Computed values

Within DD-RSH-CAM, Re replacing Si (ReSi) in zircon (ZrSiO4) is found to have a d_min(Re–O), q = +3 of 1.69 Å, a Re displacement from the ideal lattice site, charge state +3 of 0.01 Å, a d_min(Re–O), q = +2 of 1.73 Å, a Re displacement from the ideal lattice site, charge state +2 of 0.00 Å, a d_min(Re–O), q = +1 of 1.79 Å and a Re displacement from the ideal lattice site, charge state +1 of 0.01 Å.